First-principles data

r2SCAN gives Ca4AgIn12 in Im-3m a Ca-3d N(E$_F$) per eV per Ca atom of 0.44, an Ag-4d N(E$_F$) per eV per Ag atom of 0.042, an In-5s N(E$_F$) per eV per In atom of 0.074 and an In-5p N(E$_F$) per eV per In atom of 0.37. r2SCAN predicts that PdCoSrGe$_2$ in I-4m2 has a Sr-4d N(E$_F$) per eV per Sr atom of 0.27, a Co-3d N(E$_F$) per eV per Co atom of 0.54, a Pd-4d N(E$_F$) per eV per Pd atom of 0.20, a Ge-4s N(E$_F$) per eV per Ge atom of 0.033 and a Ge-4p N(E$_F$) per eV per Ge atom of 0.30. r2SCAN predicts that RhPdTeO$_6$ in P-31c has a Pd-4d N(E$_F$) per eV per Pd atom of 0.22, a Rh-4d N(E$_F$) per eV per Rh atom of 0.44, a Te-5s N(E$_F$) per eV per Te atom of 0.005, a Te-5p N(E$_F$) per eV per Te atom of 0.015 and an O-2p N(E$_F$) per eV per O atom of 0.086. r2SCAN gives MoVP in Pnma a V-3d N(E$_F$) per eV per V atom of 1.20, a Mo-4d N(E$_F$) per eV per Mo atom of 0.99 and a P-3p N(E$_F$) per eV per P atom of 0.12. r2SCAN predicts that Al$_5$Sr$_5$Sb in P-6m2 has a Sr-4d N(E$_F$) per eV per Sr atom of 0.081, an Al-3p N(E$_F$) per eV per Al atom of 0.084, a Sb-5s N(E$_F$) per eV per Sb atom of 0.009 and a Sb-5p N(E$_F$) per eV per Sb atom of 0.021. r2SCAN gives IrCa$_6$Ba$_2$ in Fm-3m a Ba-5d N(E$_F$) per eV per Ba atom of 1.02, a Ca-3d N(E$_F$) per eV per Ca atom of 0.43 and an Ir-5d N(E$_F$) per eV per Ir atom of 0.083. r²SCAN+rVV10 predicts that SrNb3Se6 in P63/mcm has a Sr-4d N(E$_F$) per eV per Sr atom of 0.11, a Nb-4d N(E$_F$) per eV per Nb atom of 1.11 and a Se-4p N(E$_F$) per eV per Se atom of 0.10. r2SCAN gives Pd$_2$YSr in P4/mmm a Sr-4d N(E$_F$) per eV per Sr atom of 0.56, an Y-4d N(E$_F$) per eV per Y atom of 0.83 and a Pd-4d N(E$_F$) per eV per Pd atom of 0.12. r2SCAN predicts that NiCu$_3$Se$_4$ in P-43m has a Cu-3d N(E$_F$) per eV per Cu atom of 0.52, a Ni-3d N(E$_F$) per eV per Ni atom of 1.04 and a Se-4p N(E$_F$) per eV per Se atom of 0.85. r2SCAN predicts that KCo2As2 in I4/mmm has a Co-3d N(E$_F$) per eV per Co atom of 0.51, an As-4s N(E$_F$) per eV per As atom of 0.006 and an As-4p N(E$_F$) per eV per As atom of 0.31. r2SCAN predicts that Pd$_5$ZrSb in P4/mmm has a Zr-4d N(E$_F$) per eV per Zr atom of 0.30, a Pd-4d N(E$_F$) per eV per Pd atom of 0.16, a Sb-5s N(E$_F$) per eV per Sb atom of 0.10 and a Sb-5p N(E$_F$) per eV per Sb atom of 0.40. r²SCAN+rVV10 gives Au$_2$Y$_5$Te$_2$ in Cmce an Y-4d N(E$_F$) per eV per Y atom of 0.87, an Au-5d N(E$_F$) per eV per Au atom of 0.046, a Te-5s N(E$_F$) per eV per Te atom of 0.013 and a Te-5p N(E$_F$) per eV per Te atom of 0.076. r2SCAN predicts that W$_8$Ta in I4/mmm has a Ta-5d N(E$_F$) per eV per Ta atom of 0.30 and a W-5d N(E$_F$) per eV per W atom of 0.29. r2SCAN gives Sc6Rh5Ge in Immm a Sc-3d N(E$_F$) per eV per Sc atom of 0.24, a Rh-4d N(E$_F$) per eV per Rh atom of 0.34, a Ge-4s N(E$_F$) per eV per Ge atom of 0.065 and a Ge-4p N(E$_F$) per eV per Ge atom of 0.32. r2SCAN gives Ir$_2$RhMg$_8$ in Immm a Rh-4d N(E$_F$) per eV per Rh atom of 0.42 and an Ir-5d N(E$_F$) per eV per Ir atom of 0.42. r²SCAN+rVV10 predicts that RbCuTiTe2Se in P21/m has a Cu-3d N(E$_F$) per eV per Cu atom of 0.057, a Ti-3d N(E$_F$) per eV per Ti atom of 0.51, a Te-5s N(E$_F$) per eV per Te atom of 0.003, a Te-5p N(E$_F$) per eV per Te atom of 0.092 and a Se-4p N(E$_F$) per eV per Se atom of 0.070. r2SCAN gives Am$_2$KFr$_2$Si$_4$O$_{14}$ in Cmmm an Am-6d N(E$_F$) per eV per Am atom of 0.004, an Am-5f N(E$_F$) per eV per Am atom of 0.27, a Si-3p N(E$_F$) per eV per Si atom of 0.001 and an O-2p N(E$_F$) per eV per O atom of 0.012. r2SCAN predicts that AuMoV$_2$ in P4/nmm has a V-3d N(E$_F$) per eV per V atom of 0.90, a Mo-4d N(E$_F$) per eV per Mo atom of 0.27 and an Au-5d N(E$_F$) per eV per Au atom of 0.14. r2SCAN gives In$_9$Rh$_4$Mg$_{11}$ in Cmmm a Rh-4d N(E$_F$) per eV per Rh atom of 0.60, an In-5s N(E$_F$) per eV per In atom of 0.093 and an In-5p N(E$_F$) per eV per In atom of 0.48. r2SCAN gives Pb$_3$InZr$_5$ in P6$_3$/mcm a Zr-4d N(E$_F$) per eV per Zr atom of 0.84, an In-5s N(E$_F$) per eV per In atom of 0.009, an In-5p N(E$_F$) per eV per In atom of 0.34, a Pb-6s N(E$_F$) per eV per Pb atom of 0.012 and a Pb-6p N(E$_F$) per eV per Pb atom of 0.13. r2SCAN gives CuPd$_6$Se$_2$ in Fmmm a Pd-4d N(E$_F$) per eV per Pd atom of 0.32, a Cu-3d N(E$_F$) per eV per Cu atom of 0.21 and a Se-4p N(E$_F$) per eV per Se atom of 0.45. r2SCAN predicts that DyNiGe2 in Cmcm has a Dy-5d N(E$_F$) per eV per Dy atom of 0.45, a Ni-3d N(E$_F$) per eV per Ni atom of 0.45, a Ge-4s N(E$_F$) per eV per Ge atom of 0.055 and a Ge-4p N(E$_F$) per eV per Ge atom of 0.22. r2SCAN predicts that PdFe$_4$Nb in F-43m has a Nb-4d N(E$_F$) per eV per Nb atom of 0.70, a Fe-3d N(E$_F$) per eV per Fe atom of 0.32 and a Pd-4d N(E$_F$) per eV per Pd atom of 0.15. r2SCAN gives Ga$_3$CuZr$_2$ in Fmmm a Zr-4d N(E$_F$) per eV per Zr atom of 0.69, a Cu-3d N(E$_F$) per eV per Cu atom of 0.13, a Ga-4s N(E$_F$) per eV per Ga atom of 0.010 and a Ga-4p N(E$_F$) per eV per Ga atom of 0.14.